DFT results

Compound & Space group & Functional & Average volume per atom [A^3/atom] \\
\hline
MoNbCN & P$\bar{6}$m2 & optB88-vdW & 10.9 \\